{"formula": "In2Ga3Al2P7", "sg": "R3m", "xc": "PBEsol", "computed band gap [eV]": 0.94}
{"formula": "Pd2AuIn4", "sg": "C2/m", "case": "+4.5% shear strain between [010] and [001]", "xc": "PBEsol", "computed band gap [eV]": 0.00}
{"formula": "hexagonal SrSn₅", "sg": "No. 191", "case": "with the lattice vectors of SrIn₅", "xc": "HSE06", "computed band gap [eV]": 0.00}
{"formula": "orthorhombic Ba₂MgSi", "sg": "No. 38", "case": "with the lattice vectors of Ba₂AlSi", "xc": "LAK", "computed band gap [eV]": 0.00}
{"formula": "orthorhombic CsLiCu₂Br₄", "sg": "No. 23", "xc": "HSE06", "computed band gap [eV]": 3.75}
{"formula": "Sc3In4Si2", "sg": "P-62m", "xc": "HSE12s", "computed band gap [eV]": 0.00}
{"formula": "spinel CdAl₂O₄", "case": "applied [110]–[001] shear of +3%", "xc": "evGW0@r²SCAN", "computed band gap [eV]": 5.03}
{"formula": "tetragonal NiAuSn", "sg": "No. 139", "xc": "AM05", "computed band gap [eV]": 0.00}